First-principles data

crystal, space group, system, functional, remark, E_f [eV]
Ag3GaBi3S8, R-3m, "neutral Ga-on-S antisite (5-fold site), 30-atom cell, from the pure elements", HSE06 hybrid DFT, doubtful: it includes the strain energy of another functional's geometry, 0.12
BaCa2LaAg4, R-3m, "neutral La-on-Ca antisite, 32-atom cell, from the pure elements", r2SCAN meta-GGA, -, 0.18